* amorphous In-Zn-O with In:Zn = 5:1, O atom (bonded to 4 In at 2.11 to 2.32 Å), sample 2, generated by quenching, no defect introduced: LAK on r2SCAN geometries (remark: such values missed their lab check; a learned potential made the glass; the sign means little, as η is near 1) quadrupole coupling C_Q of ¹⁷O 1.60 MHz
* amorphous oxide with a metal composition of In:Ga:Zn = 1:3:6, O atom (bonded to 1 In and 2 Zn; 3.28 Å from the defect) at an O vacancy holding one H (charge +1; as H on metal; the missing O was bonded to 1 In, 2 Ga and 1 Zn; nearest metals Ga at 1.8 Å, Zn at 1.9 Å, In at 2.6 Å, Ga at 2.9 Å and Ga at 3.3 Å): DFT-r2SCAN (remark: such values missed their lab check; a learned potential made the glass; includes a lasting rearrangement of the glass; the sign means little, as η is near 1) quadrupole coupling C_Q of ¹⁷O -4.37 MHz, field-gradient asymmetry η 0.97
* amorphous oxide with a metal composition of In:Ga:Zn = 3:1:2, O atom (bonded to 3 In and 1 Zn; 3.10 Å from the defect) at an O vacancy holding one H (charge +1; as H on metal; the missing O was bonded to 2 In, 1 Ga and 1 Zn; nearest metals In at 2.0 Å, In at 2.2 Å, Ga at 2.3 Å, Zn at 2.9 Å and Ga at 3.3 Å): LAK on r2SCAN geometries (remark: such values missed their lab check; a learned potential made the glass) quadrupole coupling C_Q of ¹⁷O 2.36 MHz
* amorphous In-Zn oxide (In:Zn = 1:3), O atom (bonded to 1 In and 3 Zn; to 4 Zn without the defect; 2.77 Å from the defect) at an O vacancy holding one H (charge +1; as H on metal; the missing O was bonded to 1 In and 3 Zn; nearest metals Zn at 1.7 Å, In at 2.1 Å, Zn at 2.2 Å, Zn at 2.5 Å and Zn at 3.1 Å): HSE06 on r2SCAN geometries (remark: such values missed their lab check; a learned potential made the glass) quadrupole coupling C_Q of ¹⁷O 4.15 MHz
* amorphous oxide with a metal composition of In:Ga:Zn = 1:1:2, O atom (bonded to 1 Ga and 2 Zn at 1.88 to 2.08 Å), sample 4, generated by quenching, no defect introduced: DFT-r2SCAN (remark: such values missed their lab check; a learned potential made the glass) quadrupole coupling C_Q of ¹⁷O 4.46 MHz, field-gradient asymmetry η 0.32
* a-InGaZnO4 (cooling rate 3 K/ps), O atom (bonded to 1 In and 2 Ga; 3.04 Å from the defect) at an O vacancy (charge 0; the missing O was bonded to 3 In; nearest metals In at 1.7 Å, In at 2.1 Å, In at 2.4 Å, Ga at 2.9 Å and Ga at 3.5 Å): LAK on r2SCAN geometries (remark: such values missed their lab check; a learned potential made the glass) quadrupole coupling C_Q of ¹⁷O 2.28 MHz
* amorphous In-Ga-Zn oxide (In:Ga:Zn = 1:1:4), O atom (neighbours Zn at 1.93 Å (which has 4 O), Zn at 1.96 Å (4 O), Zn at 1.98 Å (3 O), Zn at 2.01 Å (4 O); 2.6 Å from the defect) at an O vacancy holding one H (charge +1; as H on metal; the missing O was bonded to 1 In and 3 Zn; nearest metals Zn at 1.7 Å, Zn at 1.9 Å, In at 2.2 Å, Zn at 2.5 Å and Ga at 3.6 Å): LAK on r2SCAN geometries (remark: such values missed their lab check; a learned potential made the glass) quadrupole coupling C_Q of ¹⁷O 1.61 MHz, field-gradient asymmetry η 0.23
* amorphous oxide with a metal composition of In:Ga:Zn = 1:4:1, O atom (bonded to 4 Ga; to 3 Ga without the defect; 2.87 Å from the defect) at interstitial H (charge -1; as H on metal; nearest metals Ga at 1.5 Å, Zn at 1.7 Å, Ga at 2.9 Å, Ga at 3.3 Å and Ga at 3.4 Å): DFT-r2SCAN (remark: such values missed their lab check; a learned potential made the glass; usually not the lowest form at this charge) quadrupole coupling C_Q of ¹⁷O 4.55 MHz, field-gradient asymmetry η 0.23